{"compound": "bare Si(001)-(2×1) surface, biaxial strain +3.0%", "system": "neutral Sb atom on Si's site, 2.51 nm² cell", "method": "rev-vdW-DF2//r²SCAN+rVV10", "remark": "r2SCAN+rVV10 missed its lab check; a bare dimer is flat rather than buckled in some state; on this stretched face a flat dimer may be lower; the reference has a trapped carrier, so it depends on that one's depth", "ΔE(9→2), negative when favorable [eV]": -0.46, "segregation energy from the ninth to the third atomic layer (between the dimer rows), negative if favourable [eV]": -0.35, "segregation energy to the 4th atomic layer from the 9th, between the dimer rows (negative = energetically favored) [eV]": -0.28, "segregation energy from the ninth to the fourth atomic layer (under a dimer row), negative if favourable [eV]": -0.24, "segregation energy to the 6th atomic layer from the 9th (negative = energetically favored) [eV]": -0.12}
{"compound": "bare Si(001)-(2×1) surface, biaxial strain +1.5%", "system": "neutral In atom on Si's site, 2.44 nm² cell", "method": "RPBE//r²SCAN+rVV10", "remark": "r2SCAN+rVV10 missed its lab check; a bare dimer is flat rather than buckled in some state; includes a rearrangement of the surface; may include the trapping of the dopant's carrier; on this stretched face a flat dimer may be lower", "ΔE(9→2), negative when favorable [eV]": -0.96, "segregation energy from the ninth to the third atomic layer (under a dimer row), negative if favourable [eV]": -0.89, "segregation energy from the ninth to the fourth atomic layer (under a dimer row), negative if favourable [eV]": -0.89}